DFT results

In experiments on P (A17, Cmce), the band gap is 0.3 eV. r2SCAN+rVV10 predicts that rhombohedral phosphorus has a theoretical VBM–CBM gap of 0.00 eV. r²SCAN predicts that LaNi$_2$ZnAl$_4$ (No. 71) has a volume per atom of 16.9 Å^3/atom. r2SCAN+rVV10 predicts that Cs$_3$KMo$_2$S$_8$ (No. 164) has a VB1–VB2 splitting of 0.01 eV. r2SCAN+U predicts that Ca$_2$CoHfO$_6$ (No. 14) has a max. atomic-sphere spin moment m$_s$ of 1.00 Bohr magnetons and a total energy of the lowest non-AM ordering minus that of the lowest AM ordering of -1.3 meV per magnetic atom. r²SCAN predicts that Sr$_2$NiRh$_2$ (No. 64) has a volume per atom of 21.9 Å^3/atom. r²SCAN predicts that Ir-193 Mossbauer data on Sr$_2$Ir$_3$ (No. 64) has an average isomer shift relative to Ir metal of 1.91 mm/s. r2SCAN+rVV10 gives Tl$_3$U$_2$NpSe$_6$ (No. 12) a number of 6d electrons per neptunium atom in filled states of 1.9, a number of 5f electrons per neptunium atom in filled states of 4.2, a band center ε_5f − E$_{VBM}$ of occupied Np states of -1.14 eV, a number of 4p electrons per selenium atom in filled states of 4.5 and a band center ε_4p − E$_{VBM}$ of occupied Se states of -3.50 eV. r²SCAN predicts that Ba$_2$Cu$_2$P$_2$Te$_2$O$_{13}$ (No. 15) has an electron effective mass in a direction tilted 3 degrees from the c axis of 1.1 m_e, an electron effective mass at 3° from the normal to the bc plane of 9.4 m_e and a b-axis electron effective mass of 32 m_e. r²SCAN gives Sc5RhAl4 (P4/mmm) a number of 3d electrons per scandium atom in filled states of 1.9, an E$_F$-referenced center of mass of the occupied Sc 3d partial DOS of -2.01 eV, a number of 4d electrons per rhodium atom in filled states of 8.4, an E$_F$-referenced center of mass of the occupied Rh 4d partial DOS of -2.85 eV, a number of 3p electrons per aluminum atom in filled states of 2.4 and an E$_F$-referenced center of mass of the occupied Al 3p partial DOS of -2.67 eV. r2SCAN+rVV10 predicts that Cs$_2$TlAsCl$_6$ (No. 14) has a convex hull distance ΔE$_{hull}$ of 33 meV atom⁻¹, an atomization energy per atom of 3.05 eV per atom, a crystal density of 3.92 g cm⁻³ and a ΔE$_f$ with SOC of -1.552 eV per atom. r²SCAN gives Zr$_2$RhIr (No. 63) (remark: metallic, and in good metals electrons carry most of the heat) a ratio of bulk to shear moduli (K/G) of 2.95, a speed of longitudinal sound waves of 4.98 km s⁻¹, a speed of sound (transverse waves) of 2.41 km s⁻¹, an average sound velocity of 2.70 km s⁻¹, a θ$_{Debye}$ of 306 K and a κ$_L$,min of 0.79 W m-1 K-1. r²SCAN gives CaFeGa$_4$ (No. 51) a Fe–Ga nearest-neighbor distance of 2.34 angstrom and a Ca–Ga nearest-neighbor distance of 2.99 angstrom.